Q: What does r²SCAN+rVV10 give for one N2 molecule in Si$_{44}$O$_{66}$ model of amorphous SiOₓ with x = 1.5 (at one cell's bottleneck, in a ring of 6 Si and 6 O atoms, centred 1.96 Å from the nearest atom of the undisturbed glass, closest contact N to O 2.44 Å, at the transition state) (remark: the glass is a bond-switching model)?
A: The net Bader charge on the molecule is -0.04 e, the molecular bond length d is 1.113 Å, the displacement of the most displaced atom of the amorphous host is 0.49 Å and the glass deformation energy E$_{def}$ is 0.58 eV.

Q: What does HSE06 on r²SCAN geometries give for a Zn atom (bonded to 5 O at 1.96 to 2.13 Å) in amorphous InZnO_x (In/Zn = 1/3) (defect-free, melt-quenched sample 7) (remark: such values missed their lab check; a learned potential made the glass; the sign means little, as η is near 1)?
A: The ⁶⁷Zn quadrupole coupling C_Q (eQV_zz/h) is 10.5 MHz.

Q: What does RPBE//rev-vdW-DF2 give for the reaction Rh(CH$_2$CHCH$_2$)(CO)$_2$* + O* → Rh(CH$_2$CHCH)(CO)$_2$* + OH* on Rh(211) precovered with 7.5 O per nm² (in-plane cell area 1.07 nm²) (remark: the layer rearranges into a higher form than its reference, and a lower one may exist)?
A: The activation energy relative to the separately adsorbed reactants is 1.03 eV.

Q: What does HISS + one-dimensional multiphonon theory with HSE06 coupling give for Pt on Mg's site in MgO (space group Fm-3m) (net spin 1 μB at charge +1 and 2 μB at charge 0) (remark: a lower electronic state was found; the carrier changes its orbital on the way; other routes probably dominate; such values missed their lab check badly, and real capture can be far faster)?
A: The electron capture cross section by direct multiphonon emission at 300 K for the defect in charge state +1 is 1.5e-21 cm².

Q: What does HSE06 ΔSCF on r²SCAN geometries give for an In atom (neighbours O at 2.03, 2.07, 2.08, 2.14 and 2.32 Å; nearest metal Ga at 2.99 Å; 2.76 Å from the defect) at interstitial H (charge +1; as a hydroxyl; nearest metals Ga at 2.5 Å, Ga at 2.6 Å, In at 2.8 Å, Ga at 2.8 Å and In at 2.9 Å) in amorphous InGaO_x (In/Ga = 1/5) (remark: not checked against measurements; a learned potential made the glass; without the cell's charged background, about 0.2 eV higher per unit of positive charge)?
A: The ΔBE(In 3d) relative to the In mean in the defect-free film is 0.37 eV.

Task: estimate the r²SCAN result for GaAlAs2 (P-4m2) with Se on 6.25% of the As sites (1.4×10²¹ cm⁻³) (ordered alloy, periodic array of neutral dopants, at the undoped r2SCAN lattice, site symmetry mm2) (remark: not checked against measurements).
Answer: average bond length around Se 2.558 Å, shortest Se nearest-neighbor distance 2.509 Å, max. Se NN distance 2.608 Å, Se offset from the regular lattice position 0.00 Å and mean NN distance d$_{NN}$ of the replaced atom (undoped host) 2.457 Å

Task: estimate the HSE result for an Al-vacancy defect near the interface of pseudomorphically strained Al$_{0.25}$Ga$_{0.75}$N on GaN(0001) (1.0 Å into the Al$_{0.25}$Ga$_{0.75}$N from interface 2, the N-face (000$\bar{1}$) of GaN against Al$_{0.25}$Ga$_{0.75}$N, site bonded to 4 N) (remark: one site in one model; a broken-symmetry spin state).
Answer: integrated spin density in charge state +1 0.00 μB, shortest distance between N atoms on opposite sides of the vacancy, charge state +1 3.58 Å and maximum on-site spin moment from Hirshfeld partitioning, on N, charge state +1 -0.76 μB

Q: What does HSE06 on r²SCAN geometries give for an O atom (bonded to 3 Ga; 3.94 Å from the defect) at interstitial H (charge -1; as a hydroxyl; nearest metals Zn at 2.5 Å, Ga at 2.5 Å, Zn at 2.6 Å, Ga at 2.8 Å and Ga at 3.0 Å) in amorphous GaZnO_x (Ga/Zn = 5/1) (remark: such values missed their lab check; a learned potential made the glass; metals trap two of the electrons)?
A: The ¹⁷O NMR quadrupolar coupling parameter C_Q is 6.48 MHz.

Q: What does r²SCAN+rVV10 give for Na/Nb co-doped CaTiO$_3$ perovskite (4 Na replacing Ca and 4 Nb replacing Ti per 8 f.u.) (one SQS supercell relaxed to zero stress, P1 symmetry, pseudocubic a ≤ b ≤ c) (remark: not checked against measurements; the perovskite cell's tilts and polarity may come from its cation order; the cell is polar, so this may be a frozen ferroelectric's response; includes local shifts around the defects)?
A: The ionic polarization P$_{ion}$ (nominal charges) is 12.0 μC/cm2.

Q: What does r²SCAN+rVV10 give for the etch step (*Si)2(*SiI)SiI + H(g) → Si-H-Si, with the radical bridging the two atoms whose bond has parted (H• breaking the Si-Si back bond) on Si(100)-(2×1), with one I on each dimer atom (1.18 nm² cell) (remark: includes the strain of a crowded layer)?
A: The change in outward dipole moment per cell after the reaction step and removal of any gaseous product, relative to the surface before the step is 0.02 e Å.

Q: What does DFT-LDA give for B4 ZnO with 4.17% Se occupancy of the anion site (σ = 0, Zn$_{48}$O$_{46}$Se$_2$ cell, uniform +P → layered hexagonal → −P switching) (remark: not checked against measurements)?
A: The polarization switching barrier is 158.6 meV per formula unit, the energy of the polarization-reversed state with respect to the starting state, for a fixed dopant arrangement is 0.0 meV per formula unit and the c-axis spontaneous polarization, half the polarization change on switching is 86.1 μC/cm2.

Task: estimate the HSE result for a Si atom (bonded to 3 O at 1.63 to 1.66 Å and 1 Si at 2.47 Å; 1.4 Å from the defect's centre; 1.3 Å into the amorphous Si2N2O from the interface) at an O vacancy (charge 0; 0.1 Å into the Si from the interface) in a stack of Si$_2$N$_2$O on (001)-oriented Si (remark: one small model of the interface).
Answer: ground-state IAO charge of Si 1.38 e

Task: estimate the optB86b-vdW on r²SCAN geometries result for Si diffusion via vacancies in ZrB$_2$ (space group P6/mmm, no. 191) (substituting for Zr, as a complex with a vacant Zr site) (remark: not checked against measurements; may not be converged with the cell's size).
Answer: solute–vacancy binding energy (positive = attractive) 1.03 eV

Task: estimate the r²SCAN on r²SCAN+rVV10 geometries result for a free-standing (-111) film of 6 cation layers cut from monoclinic (P21/c) HfO2 (with 2 H2O taken up on each face, doped with 1 Ti for Hf per 44 Å² cell, dopants in the second cation layer) (remark: not checked against measurements).
Answer: solution energy relative to rutile TiO$_2$ and monoclinic HfO$_2$ 0.315 eV per Ti

Task: estimate the r²SCAN+rVV10 result for the reaction Ti-O + NH3 → Ti-NH2 + H-O of one molecule with one Ti-O bond in TiSi$_2$O$_6$ (amorphous) (molecule-free starting geometry, one bond chosen for a low-lying saddle point: length 1.82 Å, target Ti attached to 4 O, departing O attached to 2 Ti at 131° relative to the bond) (remark: a learned potential made the glass).
Answer: Bader effective charge of the Ti being attacked 2.29 e and q$_{Bader}$(leaving O) -1.12 e

Task: estimate the r²SCAN+rVV10 result for the band of the O-H stretch of weakly hydrogen-bonded OH bonded to Si (2 modes per cell) at the reacting site before the step O-Ru(C5H5)* + HCOOH → O-Ru(O2CH)* + CpH (earlier: RuCp2 binds at O-H and loses Cp as CpH) on α-cristobalite SiO$_2$(101) with a single-silanol density of 4.9 nm⁻² (in-plane cell area of 1.6 nm²) (remark: not checked against measurements).
Answer: IR intensity per cell from the dynamic dipole normal to the surface 17 km/mol

Q: What does r²SCAN molecular dynamics give for the Ga primary knock-on atom (PKA) in GaP (space group F$\bar{4}$3m, no. 216) (E$_{PKA}$ = 18.8 eV, single run, coordination 4 P, 144-atom box, 0 K, recoil angle ≈3° to [100] and 53° to a PKA-to-neighbor bond vector, impact parameter b = 1.8 Å for P 4.2 Å ahead)?
A: The final number of gallium vacancies (V_Ga) is 1, the final number of phosphorus vacancies (V_P) is 0.00, the number of displaced atoms remaining (interstitial, off-site or antisite) is 1, the number of replacement atoms (excluding antisites) is 1 and the final distance of the primary recoil atom from its original lattice site is 5.3 Å.

Q: What does LAK ΔSCF on r²SCAN geometries give for a Zn atom (with a share of the trapped electrons; neighbours O at 1.91, 1.97 and 2.06 Å; nearest metal Ga at 2.52 Å; 2.91 Å from the defect) at interstitial H (charge -1; as a hydroxyl; nearest metals Ga at 2.4 Å, In at 2.8 Å, Zn at 2.9 Å, Zn at 3.0 Å and Ga at 3.6 Å) in amorphous In-Ga-Zn oxide (In:Ga:Zn = 3:2:1) (remark: not checked against measurements; a learned potential made the glass; it may ionize in a larger cell; metals trap two of the electrons, and in HSE06 such forms are almost never as stable as charge +1; includes a lasting rearrangement of the glass; without the cell's charged background, about 0.2 eV higher per unit of positive charge)?
A: The ΔBE(Zn 2p) relative to the Zn mean in the defect-free film is -0.44 eV.

Q: What does LAK on r²SCAN geometries give for P42/mnm SnO$_2$ containing 5.7×10²⁰ P atoms/cm³ in place of 2.08% of the Sn atoms (periodically repeated neutral dopants, lattice constants fixed at the undoped r2SCAN values, no SOC) (remark: the same calculation in HSE06 missed its lab check)?
A: The computed ΔE$_g$ on doping (host-like band edges) is -0.181 eV.

Q: What does HSE06+D3(BJ) give for a near-interface V_O–H defect in an a-SiO$_2$/ML MoS$_2$ stack (1.8 Å from interface 1 on the amorphous SiO$_2$ side) (remark: one site in one model; not checked against measurements)?
A: The binding energy (positive if bound) relative to interstitial H 5.1 Å into the amorphous SiO2 (Fermi level at mid-gap of monolayer MoS2) is 1.27 eV.

Q: What does HSE give for P incorporated on the Si sublattice ($\mathrm{P_{Si}}$) in sinoite (Si$_2$N$_2$O) (overall spin moment 1 μB when the defect charge is -2, 0 μB when it is -3, metastable arrangement when it is -2) (remark: it has rearranged away from the named sites; one charge is never the lowest (negative U))?
A: The (2-/3-) thermodynamic transition level above the valence band edge is 5.59 eV and the (2-/3-) thermodynamic transition level below the conduction band edge is 1.01 eV.

Task: estimate the r²SCAN on HSE06 geometries result for Al on B's site next to Be on B's site in h-BN (space group P63/mmc) (at the measured lattice, charge 0, spin 1/2, about C1 symmetry).
Answer: N↑ − N↓ summed over all Al atoms 0.01 electrons, N↑ − N↓ summed over all B atoms 0.01 electrons, N↑ − N↓ summed over all Be atoms 0.00 electrons and N↑ − N↓ summed over all N atoms 0.98 electrons

Q: What does HSE06 on r²SCAN geometries give for GaAlAs$_2$ (P-4m2) at a substitutional Mg doping level of 1.4×10²¹/cm³ (12.5% of Al positions) (ordered-alloy model without spin-orbit coupling, periodic arrangement of neutral dopant atoms, undoped bulk r2SCAN cell dimensions) (remark: this method missed its lab check)?
A: The doping-induced increase in optical bandgap is 0.284 eV, the hole effective mass from the plasma frequency is 0.523 mₑ and the ω$_p$ (unscreened) is 1.90 eV.

Q: What does DD-RSH-CAM give for Hf incorporated on the La sublattice ($\mathrm{Hf_{La}}$) in C-type La$_2$O$_3$ (Wyckoff 8a site, 6-fold coordinated by O, mean neighbour distance 2.45 Å) (remark: this method missed its lab check)?
A: The q$_{min}$ (lowest stable charge state) is 0.00 e.

Q: What does r²SCAN+rVV10 give for the reaction Ga(CH3)3(g) → Ga(CH3)2* + CH3* (dissociative adsorption; Ga(CH3)2 goes to the N atom and CH3 to the Al atom) at two top atoms that face each other across a trough (bare Al and bare N) on unpassivated clean AlN(10$\bar{1}$0) surface (A = 1.23 nm² per surface cell) (remark: the saddle covers only a later part of the step; the saddle may be that of another motion)?
A: The net charge of the reacting Al atom from Bader analysis of the transition state is 2.47 e, the net charge of the reacting N atom from Bader analysis of the transition state is -2.28 e, the net charge of the reacting Ga atom from Bader analysis of the transition state is 1.41 e and the net charge of the reacting C atom from Bader analysis of the transition state is -0.67 e.

Q: What does optB88-vdW//rev-vdW-DF2 give for the reaction TiBr4* + SiH3* → TiBr3* + SiH3Br* on Si/Ti-terminated C54-TiSi2(131) (axes a < b < c) (remark: this method puts whole depositions too far uphill)?
A: The energy change of the surface reaction, each species adsorbed on its own is 0.15 eV.

Q: What does r²SCAN+rVV10 on rev-vdW-DF2 geometries give for an ordered monolayer of the silanetriol C12H28O3Si (O-H* + R-Si(OH)3 → O-Si(OH)2R* + H2O, R = dodecyl) on hydroxylated monoclinic ZrO2(-111), with 4.5 bridging OH per nm² (4.51 molecules per nm², 2 per cell) (remark: this kind of calculation missed its lab check; such changes were mostly too negative; the silanes aren't cross-linked; includes a rearrangement of the surface)?
A: The coating-induced vacuum level shift without band bending is 0.86 eV.

Task: estimate the RPBE//rev-vdW-DF2 result for splitting of chemisorbed CH$_3$CHCH$_3$ into adsorbed CH$_3$CCH$_3$ and a hydrogen adatom on Al-terminated Ni$_2$Al$_3$(10$\bar{1}$1).
Answer: activation barrier relative to the adsorbed reactant 1.41 eV

Q: What does r²SCAN+rVV10 give for the band of the bend of OH bonded to two Zn (the lower in wavenumber of 2 such; one mode per cell) at the reacting site after the step O-H* + Si(OEt)4 → O-Si(OEt)3* + EtOH on OH-terminated amorphous InGaZnO$_4$ (6.9 OH nm⁻²) (in-plane cell area of 1.2 nm²) (remark: one small patch, and a learned potential made the glass; the product may have lower forms)?
A: The weight of the assigned motion in the band is 52 %.

Task: estimate the r²SCAN result for Ir on Ga's site in zinc-blende GaAs (space group F-43m) (in its lowest form at each charge) (remark: the spin is unsure).
Answer: principal value of the isotropic elastic dipole tensor, P, for q = -1 and E$_F$ = E$_{VBM}$ (positive = expansive) -0.3 eV

Task: estimate the HSE06 on r²SCAN geometries result for an O atom (bonded to 4 In at 2.10 to 2.28 Å) in a-In$_2$O$_3$ (defect-free, melt-quenched sample 6) (remark: such values missed their lab check; a learned potential made the glass).
Answer: ¹⁷O NMR quadrupolar coupling parameter C_Q -2.59 MHz

Q: What does r²SCAN-D4//ωB97X-D3(BJ) give for the homogeneous gas reaction B(CH$_3$)$_3$ + GeH$_2$ → CH$_3$B(CH$_3$)GeH$_2$CH$_3$ (bond insertion)?
A: The heat of reaction ΔH at 298 K is -141.0 kJ/mol.